First-principles data

Compound	System	Method	Remark	Result
Ge–O bond cleavage in Ge(OH)3-OGe(OH)3 (a cluster model of GeO2) by H3PO4 in aqueous solution	with 6 extra explicit water molecules and 1 M etchant, via an associative route	ωB97M-V/SMD//B3LYP-D4	this method missed its lab check; B3LYP-D4 and ωB97M-V disagree, so the saddle may be misplaced	Gibbs energy barrier at 25 °C (largest rise from the reactants or any minimum reached first) 40.5 kJ/mol; log10 of the Eyring rate per bond in s⁻¹ (25 °C, 1 mol/L of etchant) 5.7; log10 of the second-order Eyring rate constant per bond in L mol⁻¹ s⁻¹ (25 °C, dilute limit) 5.7
aqueous Si(OSiH3)F2-OSiH3 + HF2⁻ reaction (Si–O cleavage, SiO2 cluster model)	2 additional explicit H₂O, etchant at 1 mol L⁻¹, alternative pathway (associative) rather than the lowest found	ωB97M-V/C-PCM//B3LYP-D4	this method missed its lab check	Gibbs energy barrier at 25 °C (largest rise from the reactants or any minimum reached first) 34.6 kJ/mol
aqueous Ge–Ge hydrolysis of the germanium model cluster Ge(GeH3)(OH)2–GeH3	associative reaction in pure water with 4 more waters included explicitly	ωB97M-V/C-PCM//B3LYP-D4	this method missed its lab check; ωB97M-V's barriers for Ge and SiGe are far above those from measured etch rates	Gibbs energy barrier at 25 °C (largest rise from the reactants or any minimum reached first) 144.4 kJ/mol; log10 of the Eyring rate per bond in s⁻¹ (25 °C, in pure water) -12.5
NH3-assisted oxidation by H2O2 in water of the Ge-Si bond in a Ge(OH)3-SiH3 cluster representing SiGe	3 extra explicit H2O, preassociated etchant at 1 mol/L, multistep oxidation	ωB97M-V/SMD//B3LYP-D4	this method missed its lab check; ωB97M-V's barriers for Ge and SiGe are far above those from measured etch rates	Gibbs energy barrier at 25 °C (largest rise from the reactants or any minimum reached first) 64.6 kJ/mol; log10 of the Eyring rate per bond in s⁻¹ (25 °C, 1 mol/L of preassociated etchant) 1.5
the aqueous cleavage of the Si-N bond of Si(NHSiH3)2F-NHSiH3 (a cluster model of silicon nitride) by two HF	3 further explicit waters, etchant at 1 mol/L, its parts already together, an alternative to the lowest path found, associative path	PBE0-D3(BJ)/SMD//B3LYP-D4	this method missed its lab check; ωB97M-V's Si-N barriers are far below those from measured etch rates	Gibbs energy barrier at 25 °C (largest rise from the reactants or any minimum reached first) 59.8 kJ/mol
the aqueous cleavage of the Ti-O bond of Ti(OH)3-OTi(OH)3 (a cluster model of TiO2) by H3PO4	no further explicit waters, etchant at 1 mol/L, an alternative to the lowest path found, a path on which the metal first binds the new group	ωB97M-V/C-PCM//B3LYP-D4	this method missed its lab check; the metal has fewer neighbors than in many solids, so may react far more easily than its film; the metal may hold too few waters; ωB97M-V's barriers on metals are below measured ones; forms with a further bridge, which can be much lower, were left out	Gibbs energy barrier at 25 °C (largest rise from the reactants or any minimum reached first) 53.7 kJ/mol
Ge(OH)3-OSiH3 + H3O⁺ acid hydrolysis reaction (aqueous, Ge-O cleavage, SiGe oxide cluster model)	1 explicit waters beyond the reactants, c(etchant) = 1 mol/L, associative	PBE0-D3(BJ)/SMD//B3LYP-D4	this method missed its lab check; with so few waters the barrier may be far off	Gibbs energy barrier at 25 °C (largest rise from the reactants or any minimum reached first) 62.6 kJ/mol; log10 of the Eyring rate per bond in s⁻¹ (25 °C, 1 mol/L of etchant) 1.8
aqueous cleavage of the Si-H bond of Si-H on the dimer of a nine-atom cage cut from Si(100) and capped with H (a cluster model of silicon) by OH⁻ with N(CH3)4⁺	3 extra explicit H2O, [preassociated etchant] = 1 M, associative mechanism	ωB97M-V/SMD//B3LYP-D4	this method missed its lab check	Gibbs energy barrier at 25 °C (largest rise from the reactants or any minimum reached first) 65.8 kJ/mol; log10 of the Eyring rate per bond in s⁻¹ (25 °C, 1 mol/L of preassociated etchant) 1.3
Ge–O bond breaking by H3PO4(aq) in the oxide of SiGe modeled as a Ge(OH)3-OSiH3 cluster	2 additional explicit H₂O, etchant at 1 mol L⁻¹, alternative pathway (associative) rather than the lowest found	ωB97M-V/SMD//B3LYP-D4	this method missed its lab check	Gibbs energy barrier at 25 °C (largest rise from the reactants or any minimum reached first) 49.1 kJ/mol
the aqueous oxidation of the Ge-Si bond of GeH(SiH3)2-SiH3 (a cluster model of SiGe) by ClO⁻	3 further explicit waters, etchant at 1 mol/L, multistep oxidation	r²SCAN-D4/SMD//B3LYP-D4	this method missed its lab check; only the oxidant's O transfer was searched, and its Cl transfer may be much faster; ωB97M-V's barriers for Ge and SiGe are far above those from measured etch rates	Gibbs energy barrier at 25 °C (largest rise from the reactants or any minimum reached first) 39.8 kJ/mol; log10 of the Eyring rate per bond in s⁻¹ (25 °C, 1 mol/L of etchant) 5.8
aqueous oxidation of the Si-Ge bond of SiH2-Ge on an edge of a ten-atom cage cut from silicon and capped with H, as on a (100) face, with Si elsewhere (a cluster model of SiGe) by peracetic acid	3 addl. explicit H2O, 1 M etchant, alt. path (not lowest found), stepwise oxidation	ωB97M-V/SMD//B3LYP-D4	this method missed its lab check; ωB97M-V's barriers for Ge and SiGe are far above those from measured etch rates	Gibbs energy barrier at 25 °C (largest rise from the reactants or any minimum reached first) 117.8 kJ/mol
SiH3-SiH3 silicon cluster model with its Si-Si bond oxidized by HO2⁻ in aqueous solution	no further explicit waters, etchant at 1 mol/L, an alternative to the lowest path found, multistep oxidation	LC-ωPBE-D3(BJ)/SMD//B3LYP-D4	this method missed its lab check; with so few waters the barrier may be far off	Gibbs energy barrier at 25 °C (largest rise from the reactants or any minimum reached first) 51.1 kJ/mol
aqueous cleavage of the Si-O bond of Si(OH)2-O in the ring Si(OH)2O(SiH2O) (a cluster model of strained SiO2) by two HF	explicit solvation by 3 extra waters, 1 molar etchant in preassociated form, associative channel, distinct from the lowest channel identified	r²SCAN-D4/SMD//B3LYP-D4	this method missed its lab check	Gibbs energy barrier at 25 °C (largest rise from the reactants or any minimum reached first) 31.8 kJ/mol
the aqueous cleavage of the Ge-Ge bond of GeH2(GeH3)-GeH3 (a cluster model of germanium) by F⁻	6 further explicit waters, etchant at 1 mol/L, an alternative to the lowest path found, direct path with no adduct	r²SCAN-D4/SMD//B3LYP-D4	this method missed its lab check; rough, as a constrained structure stands in for a saddle; ωB97M-V's barriers for Ge and SiGe are far above those from measured etch rates	Gibbs energy barrier at 25 °C (largest rise from the reactants or any minimum reached first) 144.9 kJ/mol
the aqueous cleavage of the Ti-N bond of Ti(OH)3-NHTi(OH)3 (a cluster model of the oxidised surface of a nitride of Ti) by H2PO4⁻	3 further explicit waters, etchant at 1 mol/L, an alternative to the lowest path found, a path on which the metal first binds the new group	ωB97M-V/C-PCM//B3LYP-D4	this method missed its lab check; the metal has fewer neighbors than in many solids, so may react far more easily than its film; the metal may hold too few waters; ωB97M-V's barriers on metals are below measured ones; forms with a further bridge, which can be much lower, were left out	Gibbs energy barrier at 25 °C (largest rise from the reactants or any minimum reached first) 48.3 kJ/mol
Si–Si bond rupture in aqueous medium with F⁻ as the etching species (silicon represented by the cluster SiH(SiH3)2–SiH3)	adduct-free direct alternative to the lowest reaction path identified, at 1 M etchant with 2 more explicit waters	PBE0-D3(BJ)/SMD//B3LYP-D4	this method missed its lab check; rough, as a constrained structure stands in for a saddle	Gibbs energy barrier at 25 °C (largest rise from the reactants or any minimum reached first) 111.5 kJ/mol
the aqueous cleavage of the Ga-O bond of Ga(OH)2(H2O)-OGa(OH)2(H2O) (a cluster model of Ga2O3) by F⁻	3 further explicit waters, etchant at 1 mol/L, a path on which the metal first binds the new group	ωB97M-V/C-PCM//B3LYP-D4	this method missed its lab check; the metal has fewer neighbors than in many solids, so may react far more easily than its film; the metal may hold too few waters; ωB97M-V's barriers on metals are below measured ones; forms with a further bridge, which can be much lower, were left out	Gibbs energy barrier at 25 °C (largest rise from the reactants or any minimum reached first) 21.6 kJ/mol; log10 of the Eyring rate per bond in s⁻¹ (25 °C, 1 mol/L of etchant) 9.0
the aqueous oxidation of the Si-Si bond of SiH2F-SiH3 (a cluster model of silicon) by peracetic acid with HF	3 further explicit waters, etchant at 1 mol/L, its parts already together, multistep oxidation	r²SCAN-D4/SMD//B3LYP-D4	this method missed its lab check	Gibbs energy barrier at 25 °C (largest rise from the reactants or any minimum reached first) 32.4 kJ/mol; log10 of the Eyring rate per bond in s⁻¹ (25 °C, 1 mol/L of preassociated etchant) 7.1
aqueous cleavage of the Si-C bond of Si(OH)3-CH2F (a cluster model of a low-k film, as made or after a plasma) by water	associative reaction in pure water with 3 more waters included explicitly	ωB97M-V/SMD//B3LYP-D4	this method missed its lab check	Gibbs energy barrier at 25 °C (largest rise from the reactants or any minimum reached first) 177.4 kJ/mol; log10 of the Eyring rate per bond in s⁻¹ (25 °C, in pure water) -18.3
cleavage of the Si-O bond of Si(OH)2-O by H3PO4 with H3O⁺ in aqueous solution, ring Si(OH)2O(SiH2O)2 (cluster model of strained SiO2)	explicit solvation by 3 extra waters, 1 molar etchant in preassociated form, associative channel, distinct from the lowest channel identified	ωB97M-V/SMD//B3LYP-D4	this method missed its lab check	Gibbs energy barrier at 25 °C (largest rise from the reactants or any minimum reached first) 77.7 kJ/mol
wet-etch reaction in which liquid water breaks the Si-Si bond of silicon modeled as a SiH(SiH3)2-SiH3 cluster	in pure water, 6 extra waters treated explicitly, associative pathway other than the most favorable one found	r²SCAN-D4/SMD//B3LYP-D4	this method missed its lab check	Gibbs energy barrier at 25 °C (largest rise from the reactants or any minimum reached first) 131.1 kJ/mol
wet-etch step in which HF2⁻(aq) cleaves the Zn-O bond of Zn(OH)(H2O)2-OGa(OH)2(H2O) (a cluster standing in for IGZO, ITO or another oxide of In, Ga, Zn or Sn)	extra explicit H2O: 3, etchant: 1 mol/L, path: alternative to lowest found, mechanism: metal binds incoming group first	LC-ωPBE-D3(BJ)/SMD//B3LYP-D4	this method missed its lab check; the metal has fewer neighbors than in many solids, so may react far more easily than its film; the metal may hold too few waters; ωB97M-V's barriers on metals are below measured ones; forms with a further bridge, which can be much lower, were left out	Gibbs energy barrier at 25 °C (largest rise from the reactants or any minimum reached first) 33.0 kJ/mol
wet chemical oxidation of the Si-Ge bond in SiGe (cluster model Si(GeH3)(OH)2-GeH3) by HO2⁻ in water	stepwise oxidative pathway, 1 M etchant, 4 added explicit waters	LC-ωPBE-D3(BJ)/SMD//B3LYP-D4	this method missed its lab check; ωB97M-V's barriers for Ge and SiGe are far above those from measured etch rates	Gibbs energy barrier at 25 °C (largest rise from the reactants or any minimum reached first) 62.7 kJ/mol; log10 of the Eyring rate per bond in s⁻¹ (25 °C, 1 mol/L of etchant) 1.8
HF-assisted Si(NHSiH3)2F-NHSiH3 + H2O reaction (aqueous Si–N cleavage, silicon nitride cluster model)	with 3 extra explicit water molecules and 1 M etchant, via an associative route	ωB97M-V/C-PCM//B3LYP-D4	this method missed its lab check; another of the molecules may react from a side branch more easily; ωB97M-V's Si-N barriers are far below those from measured etch rates	Gibbs energy barrier at 25 °C (largest rise from the reactants or any minimum reached first) 68.9 kJ/mol